GGA-PBEsol gives the (110) face of Sr2MgAg (space group P4/mmm) (film thickness 8.3 Å) a work function of 2.67 eV.
r2SCAN+rVV10 predicts that a F_O center in CsRb2IrO4 (space group I-4m2) (substitution level 1/16) has a substitution energy of -2.09 eV.
PET-OMat-S (machine-learned potential) gives Li2CaY3S6 (space group C2/m) a volume of 21.0 Å³/atom.
HISS gives the (110) face of Sc3Ag2Ga4 (space group C2/m) (film thickness 11.8 Å) a calculated band gap of 0.00 eV.
GGA-PBEsol predicts that Cu2InSeS2 (space group Cc) has an elastic Debye temperature of 255.0 K.
HSE gives the (10-10) face of Y3Rh2NiIn3 (space group P-62m) (film thickness 6.4 Å) (remark: doubtful: it includes the strain energy of another functional's geometry) a surface energy of 1.38 J/m2.
HSEsol gives an Au_Pd center (next to 3 Ca and 6 In) in CaPdIn (space group P31m) (substitution level 1/9) a density of states within about 0.4 eV of the Fermi level of 0.399 states/eV per atom.
MACE-MPA-0 (machine-learned potential) gives La6CO5 (space group C2/m) a formation energy of -2.56 eV/atom.
r2SCAN+rVV10 gives the (010) face of FePdSb4 (space group P21/c) (film thickness 9.5 Å) (remark: doubtful: the cells may differ in a second way, such as a distortion that only some of them made, so their differences needn't come from the stated change) a work function of 4.50 eV.
MS0 gives CsMgInAs2 (space group C2/m) an electron effective mass of 0.17 m_e.
HSE predicts that the (010) face of CsPdBr3 (space group C2/m) (film thickness 21.4 Å) has an ionization potential of 7.11 eV.
HSE predicts that the (101) face of Fe5Co3Pd2 (space group P4/mmm) (film thickness 10.8 Å) (remark: doubtful: it includes the strain energy of another functional's geometry) has a surface energy of 2.16 J/m2.
PBEsol+SOC predicts that a Lu_Mn center in CrB-type manganese monoboride (25% Lu-doped) has a density of states within about 0.4 eV of the Fermi level of 0.642 states/eV per atom, a net spin moment of the cell of 5.198 μB, a largest spin moment on one atom of 2.148 μB and a largest orbital moment on one atom, in size of 0.024 μB.
HLE17 predicts that a neutral V_Ag center (next to 9 Ag and 3 Cu) in Ag2CuAl2 (space group R3m) (supercell of 35 atoms) has a density of states within about 0.4 eV of the Fermi level of 0.310 states/eV per atom.
BEEF-vdW predicts that the (110) face of Ge4C (space group C2/m) (film thickness 3.6 Å) (remark: doubtful: it includes the strain energy of another functional's geometry) has a surface energy of 0.60 J/m2.
HSE gives C substituting for N (site 6 of 8) in Ga7AlN8 (space group P3m1) (4.17% C) (remark: doubtful) a calculated widest gap near the Fermi level of 2.834 eV.
HISS gives the (100) face of CrSnO4 (space group I-4m2) (film thickness 3.8 Å) a largest spin moment on one atom of 1.743 μB.
GGA-PBEsol gives the (11-20) face of LaYZn2In2 (space group P-3m1) (film thickness 7.0 Å) a work function of 3.83 eV.
r2SCAN+rVV10 gives Ni substituting for Co in UCoGa5 (space group P4/mmm) (1 in 4) a density of states within about 0.4 eV of the Fermi level of 0.828 states/eV per atom.
optB88-vdW predicts that the (11-20) surface of KLaS2 (space group R-3m) (12.7 Å film) (remark: doubtful: it includes the strain energy of another functional's geometry) has a surface energy of 0.84 J/m2.
SG4 predicts that a neutral Ru vacancy in YRuIrSi2 (space group I-4m2) (25-atom cell, from the pure elements) (remark: doubtful: it includes the strain energy of another functional's geometry) has a formation energy of 2.34 eV.
r²SCAN gives CaMg2S3 (space group P-3m1) an electron effective mass of 0.49 m_e.
r²SCAN gives a neutral Ru_Pt center in Ru2CoPtAl4 (space group Cmmm) (supercell of 32 atoms) a mean outward shift of the defect site's first shell of neighbours of -0.015 Å and a largest shift of a host atom of 0.047 Å.
r²SCAN predicts that a neutral Pt_Pd center in PtPdSi (space group P4/nmm) (supercell of 24 atoms) (remark: doubtful: the result may have an error that comes from the set-up or the analysis) has a mean outward shift of the defect site's first shell of neighbours of 0.023 Å.
GGA-PBEsol gives a neutral V_Ni center in ZrNiCuZn (space group F-43m) (supercell of 32 atoms) a density of states within about 0.4 eV of the Fermi level of 0.684 states/eV per atom.
r²SCAN predicts that an Au_Ag center in AgCu2 (space group P-3m1) (substitution level 1/9) has a substitution energy of -0.34 eV.
r²SCAN gives the (010) surface of SiGe (space group Cm) (3.9 Å film, hydrogen-capped) an electron affinity of 2.84 eV.
r²SCAN predicts that a Sc_Ti center (next to 3 In, 8 Pd and 3 Ti) in Ti2Pd3In (space group P-3m1) (substitution level 1/12) has a lattice constant a of 4.505 Å, a lattice constant c of 11.20 Å, a mean distance from the doped site to its 14 nearest neighbours of 2.997 Å and a change in volume per atom of 0.671 %.
r2SCAN+rVV10 predicts that Nb3Si2 (space group P4/mbm) has a density of states within about 0.4 eV of the Fermi level of 0.541 states/eV per atom.
SCAN gives the (100) face of BeCdSe2 (space group Pna21) (film thickness 16.8 Å) (remark: doubtful: it includes the strain energy of another functional's geometry) a surface energy of 0.39 J/m2.
optB88-vdW predicts that Lu substituting for Y in Y3AlO (space group Pm-3m) (1 in 24) (remark: doubtful: it includes the strain energy of another functional's geometry) has a substitution energy of 0.17 eV.
SevenNet-l3i5 (machine-learned potential) predicts that Sr2IrCo (space group R3m) has a volume of 32.1 Å³/atom.